DFT results

We ran GGA-PBEsol on FePd4Mn4 [C2/m, no. 12] (remark: not the ground state) and found that its magnetization M is 2.13 Bohr magnetons per atom.

We ran PBEsol+DMFT on HfZrRh4 [F-43m] and found that its maximum long-time d-shell magnetic moment in the paramagnetic phase is 0.058 μ_B, its largest instantaneous d-electron local moment is 1.261 μ_B and its quasiparticle mass enhancement 1/Z is 1.089.

We ran r²SCAN on Na2AgTlF6 [R3, no. 146] (-1% biaxial strain in the (11-20) plane) and found that its electron band mass is 0.61 m_e.

When CdPbAs2 [Amm2] is calculated with LAK, the DOS near E_F (about ±0.4 eV) is 0.214 states/eV per atom.